Relaxed structures from a DFT study of Zn on Al's site near the interface of amorphous Al2O3 on amorphous InGaZnO4

They can include metastable forms and reference structures, such as a clean host or a free molecule. Learned potentials proposed many of the starting structures, and made any amorphous part.

A periodic cell (Al51Ga20In20O158Zn21, charge +1, net moment 2 μB), relaxed in r2SCAN:
270
Lattice="11 0 0 0 11 0 0 0 25.6374" pbc="T T T"
Ga 8.403 3.777 0.23
O 7.636 9.472 0.168
O 0.272 9.888 0.278
In 2.601 3.958 0.526
Zn 3.503 0.519 0.695
O 5.764 7.155 0.678
Zn 7.156 0.226 0.926
In 9.439 9.03 1.049
Ga 5.72 5.254 1.104
O 9.026 5.349 1.077
In 10.995 6.113 1.127
In 3.609 7.509 1.111
O 1.411 7.704 1.127
O 5.769 3.181 1.184
O 3.865 5.392 1.329
O 3.018 2.178 1.638
O 9.07 2.68 1.569
Zn 10.989 2.881 1.6
O 3.337 9.775 1.593
O 0.36 0.957 1.721
Zn 1.463 9.623 1.892
O 0.961 4.452 2.145
O 5.814 0.271 2.395
O 8.719 10.638 2.385
O 9.635 7.537 2.531
Ga 5.772 2.108 2.604
O 6.407 5.504 2.885
Zn 8.462 5.802 2.93
Ga 10.312 0.302 3.07
O 4.301 7.679 3.114
Ga 2.8 2.022 3.446
Zn 8.838 2.888 3.479
O 0.339 9.727 3.491
In 4.256 9.864 3.516
O 1.036 6.708 3.686
O 7.145 2.114 3.836
O 4.556 2.686 3.904
Zn 4.958 4.701 3.983
Ga 1.307 4.867 3.968
Ga 10.711 7.962 3.985
O 2.865 0.345 4.132
O 9.384 4.553 4.228
In 7.34 10.93 4.174
O 1.575 3.004 4.349
Zn 2.855 7.11 4.29
In 6.042 7.309 4.315
O 10.056 1.47 4.462
O 6.009 9.373 4.493
O 3.177 5.18 4.578
O 7.937 6.881 5.018
Zn 1.558 10.188 5.038
O 2.924 8.834 5.126
Ga 5.656 2.432 5.527
O 8.761 10.071 5.461
O 6.138 4.243 5.57
Zn 0.096 2.967 5.659
O 10.642 8.13 5.786
O 6.51 0.893 5.939
O 0.824 4.931 5.903
In 8.345 4.977 5.963
O 5.023 6.818 6.135
In 2.754 4.101 6.431
In 9.741 0.575 6.478
O 4.085 2.371 6.61
In 8.643 8.251 6.593
O 0.804 10.776 6.736
Zn 0.278 6.55 6.769
In 3.848 8.303 6.945
O 9.662 2.692 7
Zn 2.682 0.942 7.106
O 1.453 2.562 7.194
Zn 5.664 5.387 7.329
O 4.102 10.401 7.333
O 9.395 6.309 7.411
O 1.717 7.704 7.625
In 6.306 10.828 7.674
O 7.411 4.464 7.785
O 7.003 8.824 7.785
Ga 0.769 9.313 7.899
O 8.391 0.441 8.126
O 4.001 4.548 8.088
In 8.046 2.566 8.513
O 6.033 1.895 8.638
Ga 4.363 2.708 8.566
O 10.074 9.081 8.647
In 0.187 3.103 8.791
Zn 8.5 5.552 9.033
O 3.277 1.18 9.11
O 4.162 8.321 9.071
O 5.919 6.122 9.22
Ga 3.825 10.223 9.247
O 1.904 9.784 9.36
O 10.871 1.184 9.566
Zn 2.211 7.64 9.588
In 6.297 8.172 9.648
O 9.377 3.846 9.658
O 5.652 10.395 9.832
O 1.632 3.963 10.011
In 9.305 10.935 9.984
Zn 1.581 0.563 10.068
Ga 4.609 5.285 10.2
O 8.281 7.093 10.244
Ga 9.946 7.952 10.174
O 4.486 3.422 10.392
O 0.453 6.975 10.384
Zn 6.071 1.28 10.538
O 8.017 1.532 10.579
O 3.155 6.402 10.736
Ga 2.82 3.053 11.168
O 9.705 9.405 11.35
In 1.147 5.391 11.594
O 2.127 1.451 11.655
In 9.155 2.857 11.711
O 3.413 9.348 11.755
O 5.401 5.894 11.932
Ga 4.227 7.501 11.922
Zn 7.51 6.315 11.966
O 5.918 8.447 11.98
O 5.18 1.208 12.213
O 10.911 3.726 12.266
Zn 5.044 10.304 12.338
O 8.108 4.57 12.398
O 2.784 4.274 12.545
O 10.082 1.089 12.757
Ga 0.904 1.291 12.994
Ga 9.789 8.999 13.165
Ga 2.306 9.132 13.241
O 8.327 7.749 13.273
Zn 4.338 4.932 13.38
O 0.556 8.334 13.386
O 3.264 7.358 13.464
Ga 5.909 2.043 13.627
O 0.534 5.68 13.63
O 7.757 2.211 13.737
Ga 6.712 8.45 13.789
O 1.582 10.789 13.802
O 5.832 3.855 13.979
Al 7.724 4.075 14.048
Al 0.051 4.046 14.068
O 6.275 10.206 14.053
O 0.965 2.531 14.306
Al 0.645 7.065 14.632
O 9.496 9.971 14.688
In 9.289 1.093 14.767
O 9.411 3.821 14.828
O 7.446 5.597 15.032
O 3.18 9.286 15.03
O 5.716 7.624 15.225
O 5.298 1.47 15.315
O 4.1 5.729 15.338
Al 3.652 7.549 15.279
Al 1.998 10.498 15.516
O 10.245 7.313 15.646
Al 6.182 10.961 15.643
O 1.98 6.842 15.722
O 3.05 3.471 15.839
Al 5.802 5.741 15.808
Al 1.413 2.56 16.042
O 0.639 4.31 15.989
Al 8.683 6.54 15.951
Al 2.39 5.109 16.081
O 7.803 0.398 16.213
O 2.278 1.036 16.246
Al 9.844 9.041 16.23
O 0.588 9.686 16.247
Al 4.611 2.821 16.312
O 8.153 8.239 16.311
O 10.543 1.922 16.5
Al 9.828 3.66 16.637
O 5.756 4.135 16.715
O 5.566 9.783 16.804
Al 6.514 8.223 16.925
O 8.096 2.898 17.238
O 8.953 5.243 17.167
O 3.952 7.716 17.288
O 6.595 6.394 17.397
Al 7.287 4.429 17.556
O 2.787 10.246 17.726
Al 7.905 1.238 17.754
O 4.353 1.996 17.833
Al 4.218 9.355 17.847
O 2.288 5.309 17.88
Al 1.019 9.64 17.948
O 1.561 2.596 18.016
Al 2.708 1.115 18.062
O 10.05 9.267 18.183
Al 2.716 6.95 18.319
O 10.366 3.611 18.45
Al 10.885 1.813 18.514
O 1.365 8.03 18.523
O 6.515 0.582 18.654
O 6.778 8.508 18.716
O 0.847 0.208 18.777
O 9.308 0.913 18.773
Al 1.169 4.23 18.799
Al 7.206 6.787 19.15
Zn 10.687 7.431 19.236
O 7.425 4.743 19.303
Al 5.165 1.609 19.373
Al 9.363 4.933 19.386
O 8.926 6.74 19.497
Al 9.504 10.326 19.53
O 4.594 9.408 19.645
O 0.148 5.511 19.718
O 3.441 1.03 19.819
Al 6.437 9.992 19.762
O 3.539 6.731 19.88
O 2.152 4.012 20.319
O 0.466 1.952 20.356
O 5.972 2.856 20.44
O 5.989 6.419 20.404
O 8.056 10.18 20.492
Al 0.972 0.248 20.623
Al 4.872 7.794 20.723
Al 6.147 4.663 20.802
O 5.63 0.401 20.892
Al 3.017 5.419 20.912
O 2.248 9.992 20.879
O 10.565 10.201 20.945
Al 3.905 10.688 20.901
O 9.495 4.261 21.039
O 1.123 7.394 21.116
O 6.208 8.814 21.444
Al 1.433 2.851 21.476
Al 10.909 5.348 21.579
O 4.389 4.612 21.681
Al 6.496 1.721 21.774
O 1.595 6.182 21.846
Al 1.987 8.651 21.972
O 3.675 8.104 22.083
Al 7.636 9.55 22.096
O 8.167 2.088 22.346
O 7.116 4.729 22.352
O 0.964 0.591 22.451
O 2.8 2.383 22.524
Al 8.647 3.822 22.467
O 0.563 3.916 22.564
O 9.94 6.208 22.708
Al 10.617 10.27 22.802
O 3.904 10.877 22.769
O 9.134 9.071 22.897
Al 4.176 3.392 22.967
O 7.038 10.944 23.15
O 5.608 2.361 23.154
Al 2.47 0.804 23.307
O 0.894 9.065 23.32
O 5.071 6.318 23.692
Al 9.352 7.457 23.67
Al 4.217 7.782 23.718
Al 8.336 1.101 23.846
Al 6.647 5.696 23.771
Al 5.338 10.733 23.84
O 9.931 0.384 24.136
O 9.314 3.812 24.147
O 7.651 7.134 24.157
Al 0.112 3.894 24.264
O 5.38 9.027 24.29
O 4.079 3.471 24.717
O 2.828 7.973 24.738
O 2.101 0.475 24.948
Al 1.065 8.409 25.041
Al 5.691 2.55 25.087
O 10.336 7.642 25.143
O 5.135 0.767 25.249
O 7.491 1.833 25.209
O 6.755 4.564 25.157
O 1.037 5.083 25.162
Al 6.635 8.172 25.222
O 0.468 2.505 25.269
Al 0.396 0.706 25.503

A periodic cell (Al51Ga20In20O158Zn21, charge +1, net moment 2 μB), relaxed in r2SCAN:
270
Lattice="11 0 0 0 11 0 0 0 25.6374" pbc="T T T"
O 7.583 9.469 0.177
O 0.259 9.899 0.296
Ga 8.281 3.769 0.373
In 2.578 3.948 0.509
O 5.696 7.177 0.621
Zn 6.969 0.227 0.742
Zn 3.531 0.518 0.673
In 9.398 9.068 1.047
Ga 5.692 5.297 1.075
O 8.956 5.363 1.1
In 10.948 6.133 1.137
In 3.571 7.511 1.103
O 1.381 7.71 1.129
O 5.87 3.227 1.184
O 3.839 5.385 1.324
O 3.089 2.184 1.639
O 9.101 2.678 1.631
O 3.326 9.797 1.604
Zn 0.008 2.878 1.693
O 0.407 0.954 1.776
Zn 1.455 9.61 1.902
O 0.955 4.484 2.151
O 5.813 0.294 2.374
O 8.753 10.616 2.428
O 9.643 7.55 2.519
Ga 5.772 2.128 2.59
O 6.379 5.545 2.869
Zn 8.441 5.833 2.964
Ga 10.329 0.288 3.099
O 4.284 7.688 3.103
Ga 2.814 2.024 3.439
Zn 8.841 2.876 3.533
O 0.367 9.724 3.523
In 4.254 9.877 3.511
O 1.033 6.718 3.711
O 7.127 2.133 3.851
O 4.564 2.71 3.899
Zn 4.95 4.714 3.966
Ga 1.309 4.877 3.973
Ga 10.709 7.973 3.987
In 7.348 10.931 4.136
O 2.894 0.368 4.177
O 9.386 4.564 4.232
O 1.569 3.006 4.319
Zn 2.852 7.122 4.291
In 6.028 7.319 4.302
O 10.068 1.468 4.487
O 6.014 9.379 4.467
O 3.177 5.189 4.589
O 7.933 6.883 4.993
O 2.939 8.841 5.135
Zn 1.579 10.198 5.055
Ga 5.681 2.436 5.507
O 8.75 10.073 5.462
O 6.145 4.262 5.567
Zn 0.119 2.946 5.66
O 10.628 8.125 5.791
O 6.518 0.887 5.928
O 0.827 4.921 5.913
In 8.355 4.988 5.963
O 5.033 6.823 6.136
In 2.766 4.109 6.439
In 9.739 0.563 6.485
O 4.111 2.391 6.608
In 8.631 8.255 6.58
O 0.798 10.773 6.742
Zn 0.276 6.548 6.764
O 9.68 2.686 7.011
In 3.852 8.301 6.951
Zn 2.715 0.944 7.082
O 1.476 2.551 7.181
Zn 5.678 5.386 7.313
O 4.11 10.402 7.328
O 9.385 6.314 7.41
O 1.716 7.702 7.621
In 6.312 10.831 7.666
O 7.415 4.46 7.779
O 6.998 8.823 7.778
Ga 0.767 9.31 7.899
O 8.395 0.436 8.133
O 4.016 4.558 8.099
In 8.056 2.561 8.514
O 6.043 1.896 8.639
Ga 4.373 2.705 8.567
O 10.077 9.086 8.66
In 0.195 3.098 8.775
Zn 8.495 5.555 9.031
O 3.284 1.179 9.101
O 4.168 8.323 9.073
O 5.925 6.122 9.198
Ga 3.831 10.226 9.241
O 1.91 9.782 9.355
O 10.868 1.192 9.579
O 9.384 3.856 9.646
Zn 2.203 7.643 9.586
In 6.3 8.178 9.646
O 5.655 10.4 9.83
Zn 1.586 0.566 10.048
O 1.649 3.951 9.989
In 9.307 10.934 9.995
Ga 4.593 5.282 10.16
O 8.276 7.095 10.243
Ga 9.944 7.951 10.18
O 4.484 3.418 10.392
O 0.446 6.965 10.376
Zn 6.077 1.281 10.542
O 8.022 1.539 10.578
O 3.15 6.397 10.72
Ga 2.817 3.04 11.171
O 9.693 9.398 11.36
In 1.143 5.372 11.571
O 2.141 1.423 11.652
In 9.176 2.866 11.689
O 3.404 9.34 11.759
O 5.405 5.899 11.896
Ga 4.223 7.498 11.904
Zn 7.508 6.306 11.958
O 5.91 8.457 11.973
O 5.178 1.212 12.215
O 10.962 3.662 12.238
Zn 5.027 10.31 12.339
O 8.137 4.573 12.39
O 2.772 4.26 12.548
O 10.069 1.067 12.747
Ga 0.896 1.256 12.969
Ga 9.78 8.995 13.177
Ga 2.294 9.106 13.239
Zn 4.337 4.933 13.34
O 8.314 7.744 13.285
O 3.266 7.334 13.45
O 0.542 8.315 13.381
Ga 5.897 2.058 13.629
O 0.484 5.665 13.591
O 7.745 2.211 13.735
Ga 6.694 8.452 13.772
O 1.558 10.755 13.806
O 5.841 3.879 13.954
Al 0.081 4.007 14.027
Al 7.741 4.066 14.028
O 6.27 10.205 14.058
O 0.967 2.474 14.3
Al 0.617 7.034 14.612
In 9.274 1.093 14.748
O 9.507 9.973 14.703
O 9.438 3.786 14.806
O 7.467 5.564 15.047
O 3.159 9.25 15.033
O 5.71 7.6 15.207
O 5.294 1.468 15.314
O 4.083 5.712 15.335
Al 3.625 7.52 15.274
Al 1.978 10.459 15.521
O 10.232 7.31 15.64
O 1.956 6.814 15.691
Al 6.176 10.958 15.652
Al 5.792 5.72 15.766
O 3.058 3.455 15.863
O 0.67 4.288 15.928
Al 8.667 6.56 15.949
Al 1.454 2.513 16.013
Al 2.385 5.1 16.07
O 7.8 0.427 16.207
O 2.326 0.99 16.234
Al 9.845 9.039 16.248
Al 4.604 2.782 16.341
O 8.149 8.254 16.315
O 0.579 9.665 16.29
O 10.586 1.939 16.542
Al 9.906 3.683 16.591
O 5.744 4.11 16.683
O 5.533 9.76 16.782
Al 6.501 8.217 16.904
O 8.155 2.931 17.248
O 8.976 5.248 17.164
O 3.911 7.667 17.321
O 6.598 6.38 17.354
Al 7.259 4.424 17.5
Al 7.895 1.267 17.753
O 2.773 10.194 17.753
O 4.378 1.967 17.869
O 2.241 5.307 17.891
Al 4.213 9.308 17.86
O 1.631 2.522 17.988
Al 1.009 9.606 18
Al 2.748 1.046 18.071
O 10.031 9.314 18.244
O 10.551 3.799 18.394
Al 2.691 6.93 18.404
Al 10.91 1.819 18.484
O 6.523 0.559 18.622
O 1.302 7.97 18.58
O 6.742 8.5 18.692
O 0.828 0.21 18.78
O 9.306 1.005 18.78
Al 1.352 4.066 18.774
Al 9.294 5.027 19.107
Al 7.168 6.794 19.126
O 7.419 4.771 19.235
Al 5.199 1.576 19.434
O 8.936 6.771 19.351
Al 9.486 10.432 19.55
Zn 10.578 7.71 19.551
O 4.57 9.37 19.649
O 3.411 1.005 19.832
Al 6.411 9.981 19.767
O 3.466 6.709 19.986
O 0.486 2.03 20.309
O 6.115 2.8 20.444
O 2.102 4.118 20.361
O 5.976 6.399 20.381
O 10.706 5.149 20.48
O 8.036 10.192 20.469
Al 0.977 0.306 20.628
O 9.522 4.269 20.736
Al 6.227 4.617 20.813
Al 4.858 7.782 20.763
O 2.166 9.961 20.849
O 5.605 0.383 20.856
Al 3.853 10.639 20.909
O 10.509 10.338 20.978
Al 3.086 5.4 21.124
O 0.516 7.487 21.227
O 6.223 8.804 21.437
Al 1.279 2.988 21.53
O 4.528 4.515 21.64
Al 6.64 1.67 21.847
Al 1.802 8.526 21.839
Al 0.353 5.88 22.043
O 3.591 8.217 22.041
Al 7.617 9.634 22.106
O 8.313 2.306 22.32
O 7.297 4.828 22.307
O 0.952 0.653 22.438
O 2.052 5.807 22.441
Al 8.995 4.134 22.493
O 2.672 2.524 22.584
O 0.157 3.827 22.618
O 3.876 10.988 22.74
Al 10.611 10.332 22.828
O 9.789 5.947 22.921
O 9.114 9.08 22.91
O 6.988 0.085 23.002
Al 4.17 3.39 22.964
O 5.628 2.387 23.146
Al 2.442 0.874 23.296
O 0.878 9.094 23.316
O 5.08 6.416 23.543
Al 6.629 5.727 23.696
Al 9.288 7.458 23.697
Al 4.15 7.845 23.663
Al 5.347 10.819 23.754
Al 8.7 1.699 23.947
O 10.014 0.517 24.193
O 7.61 7.16 24.162
O 5.35 9.1 24.227
O 9.298 3.538 24.311
Al 0.098 3.827 24.375
O 4.091 3.475 24.725
O 2.822 8.011 24.767
O 2.126 0.463 24.938
Al 1.059 8.443 25.031
Al 5.72 2.608 25.051
O 6.712 4.606 25.104
O 10.321 7.656 25.123
O 5.186 0.785 25.244
O 7.495 1.907 25.231
O 0.963 5.101 25.175
Al 6.566 8.208 25.174
O 0.618 2.516 25.381
Al 0.451 0.705 25.555

A periodic cell (Al51Ga20In20O158Zn21, charge -1), relaxed in r2SCAN:
270
Lattice="11 0 0 0 11 0 0 0 25.6374" pbc="T T T"
O 7.597 9.465 0.222
Ga 8.321 3.735 0.316
O 0.274 9.91 0.292
In 2.592 3.946 0.487
Zn 6.916 0.211 0.671
Zn 3.538 0.52 0.662
O 5.764 7.192 0.687
Ga 5.724 5.3 1.084
O 9.009 5.313 1.082
In 10.975 6.13 1.1
In 3.615 7.509 1.076
O 1.409 7.707 1.13
In 9.424 9.064 1.056
O 5.869 3.198 1.188
O 3.868 5.383 1.317
O 3.088 2.185 1.622
O 9.084 2.655 1.628
Zn 10.991 2.897 1.61
O 3.366 9.793 1.592
O 0.405 0.979 1.75
Zn 1.493 9.616 1.858
O 0.948 4.471 2.157
O 5.836 0.259 2.346
O 9.681 7.511 2.527
O 8.838 10.54 2.542
Ga 5.844 2.081 2.583
O 6.435 5.537 2.874
Zn 8.491 5.778 2.938
Ga 10.409 0.291 3.123
O 4.35 7.694 3.092
Ga 2.874 2.005 3.421
Zn 8.886 2.831 3.538
O 0.441 9.709 3.51
In 4.335 9.875 3.474
O 1.118 6.709 3.711
O 7.187 2.041 3.852
O 4.628 2.657 3.886
Ga 1.367 4.861 3.948
Zn 5.028 4.671 3.977
Ga 10.779 7.949 3.96
O 2.943 0.34 4.141
In 7.466 10.902 4.224
O 1.659 2.988 4.34
O 9.359 4.528 4.257
Zn 2.936 7.106 4.29
In 6.089 7.319 4.298
O 10.118 1.432 4.541
O 3.238 5.164 4.549
O 6.083 9.387 4.471
O 7.968 6.901 5.043
Zn 1.647 10.162 5.031
O 3.021 8.827 5.137
Ga 5.741 2.391 5.513
O 6.197 4.2 5.537
Zn 0.128 2.9 5.636
O 8.809 10.087 5.642
O 10.697 8.091 5.757
O 0.856 4.872 5.868
O 6.646 0.896 6.013
In 8.297 4.981 5.968
O 5.081 6.799 6.11
In 2.798 4.015 6.345
O 4.143 2.302 6.564
In 9.827 0.517 6.708
Zn 0.326 6.503 6.721
In 8.738 8.224 6.671
O 0.897 10.72 6.737
In 3.942 8.286 6.946
Zn 2.756 0.891 7.08
O 9.72 2.63 7.057
O 1.498 2.507 7.161
O 4.194 10.378 7.336
Zn 5.655 5.372 7.366
O 9.448 6.246 7.387
O 1.805 7.632 7.591
In 6.412 10.816 7.743
O 7.432 4.44 7.806
O 7.032 8.785 7.809
Ga 0.847 9.231 7.867
O 3.989 4.494 8.006
O 8.451 0.413 8.358
In 8.062 2.567 8.538
Ga 4.378 2.706 8.532
O 10.143 8.918 8.501
O 6.044 1.894 8.646
In 0.241 3.078 8.765
Zn 8.54 5.542 9.027
O 3.32 1.159 9.086
O 4.214 8.302 9.067
Ga 3.879 10.192 9.239
O 5.929 6.098 9.263
O 1.956 9.74 9.332
O 10.933 1.09 9.384
O 9.454 3.851 9.649
Zn 2.253 7.569 9.565
In 6.32 8.139 9.667
O 5.682 10.401 9.866
Zn 1.631 0.535 10.01
O 1.646 3.961 9.999
Ga 9.977 7.961 10.109
O 8.315 7.091 10.226
Ga 4.689 5.28 10.321
In 9.374 0.191 10.388
O 4.493 3.416 10.38
O 0.473 6.965 10.389
Zn 6.011 1.343 10.559
O 7.94 1.718 10.643
O 3.191 6.384 10.755
Ga 2.821 3.059 11.175
O 9.714 9.377 11.317
O 2.131 1.432 11.608
In 1.163 5.376 11.621
In 9.158 3.026 11.705
O 3.418 9.345 11.764
O 5.416 5.91 12.007
Zn 7.507 6.375 11.987
Ga 4.232 7.497 11.953
O 5.926 8.451 11.987
O 5.18 1.208 12.258
O 10.985 3.652 12.283
O 10.067 1.004 12.44
O 8.111 4.644 12.435
Zn 5.042 10.303 12.352
O 2.765 4.232 12.574
Ga 0.863 1.268 12.907
Ga 9.789 8.995 13.157
Ga 2.287 9.116 13.242
O 8.312 7.792 13.261
Zn 4.324 4.886 13.417
O 0.531 8.316 13.388
O 3.227 7.351 13.46
O 0.433 5.674 13.612
Ga 5.932 2.016 13.685
O 7.796 2.195 13.734
Ga 6.698 8.457 13.829
O 1.546 10.78 13.769
O 5.857 3.827 13.978
Al 0.033 4.015 14.082
Al 7.711 4.092 14.062
O 6.263 10.216 14.075
O 0.739 2.364 14.341
Al 0.583 7.042 14.64
O 9.5 10.023 14.651
In 9.31 1.13 14.798
O 9.385 3.804 14.838
O 7.426 5.613 15.03
O 3.137 9.273 15.018
O 5.675 7.614 15.211
O 4.083 5.703 15.317
Al 3.61 7.53 15.286
O 5.303 1.461 15.374
Al 1.959 10.491 15.509
O 1.944 6.796 15.679
O 10.185 7.331 15.651
Al 6.178 10.945 15.689
O 3.029 3.415 15.79
Al 5.779 5.715 15.811
O 0.649 4.277 15.919
Al 2.394 5.07 16.049
Al 8.627 6.554 16.009
Al 1.365 2.524 16.056
O 7.808 0.376 16.234
Al 9.802 9.074 16.239
O 0.551 9.684 16.236
O 2.242 1.018 16.251
O 8.095 8.28 16.277
Al 4.561 2.777 16.391
O 10.499 1.917 16.536
Al 9.776 3.632 16.66
O 5.713 4.114 16.732
O 5.507 9.758 16.793
Al 6.465 8.215 16.932
O 8.055 2.88 17.224
O 8.924 5.212 17.158
O 3.903 7.676 17.265
O 6.582 6.385 17.36
Al 7.247 4.396 17.593
O 2.751 10.224 17.695
Al 7.855 1.231 17.782
O 2.352 5.259 17.823
Al 4.164 9.312 17.846
O 4.272 1.971 17.922
O 1.534 2.601 18.016
Al 0.989 9.635 17.951
Al 2.626 1.071 18.111
O 10.008 9.335 18.171
Al 2.666 6.907 18.334
O 10.364 3.635 18.445
O 1.352 8.028 18.497
O 6.45 0.562 18.632
Al 10.862 1.843 18.584
O 6.689 8.483 18.707
O 0.827 0.22 18.764
O 9.264 0.964 18.8
Al 1.21 4.264 18.81
Al 7.142 6.76 19.148
O 7.375 4.743 19.309
Al 9.465 5.067 19.288
O 8.868 6.784 19.295
Zn 10.62 7.604 19.361
Al 5.088 1.535 19.475
Al 9.45 10.376 19.544
O 0.268 5.628 19.563
O 4.523 9.345 19.63
Al 6.355 9.968 19.78
O 3.302 0.904 19.88
O 3.471 6.71 19.899
O 2.153 4.042 20.347
O 0.466 1.949 20.372
O 5.936 6.395 20.401
O 5.964 2.796 20.483
O 7.989 10.163 20.451
Al 0.973 0.211 20.641
Al 4.819 7.765 20.732
Al 6.151 4.621 20.814
O 5.541 0.351 20.866
O 2.06 9.763 20.855
Al 3.737 10.483 20.93
O 9.575 4.599 20.966
Al 2.983 5.446 21.046
O 10.436 10.382 20.982
O 10.965 7.628 21.252
O 6.186 8.794 21.44
Al 1.369 2.92 21.487
Al 10.997 5.789 21.573
O 4.418 4.602 21.709
Al 6.591 1.642 21.826
Al 1.619 8.168 21.801
O 1.786 6.255 22.036
O 3.6 8.189 22.014
Al 7.606 9.605 22.093
O 8.243 2.307 22.285
O 7.148 4.821 22.352
O 0.979 0.532 22.459
Al 8.833 4.172 22.456
O 2.739 2.414 22.554
O 0.446 3.914 22.564
Al 10.611 10.245 22.801
O 3.857 10.885 22.756
Al 4.168 3.359 22.943
O 6.982 0.072 22.983
O 9.075 9.085 22.956
O 9.803 5.862 23.058
O 5.61 2.352 23.153
Al 2.451 0.803 23.294
O 0.835 8.972 23.319
Al 4.154 7.911 23.641
Al 6.593 5.757 23.74
O 5.046 6.453 23.706
Al 9.338 7.432 23.676
Al 5.351 10.814 23.725
Al 8.714 1.694 23.885
O 10.016 0.508 24.177
O 9.325 3.508 24.224
O 7.627 7.162 24.166
Al 0.127 3.935 24.259
O 5.377 9.117 24.256
O 4.1 3.482 24.71
O 2.845 8.052 24.779
O 2.126 0.489 24.956
Al 5.724 2.61 25.041
Al 1.062 8.428 25.021
O 6.73 4.609 25.132
O 5.192 0.781 25.229
O 7.51 1.916 25.195
O 1.035 5.128 25.174
O 10.303 7.659 25.177
Al 6.59 8.202 25.18
O 0.587 2.573 25.322
Al 0.432 0.737 25.507
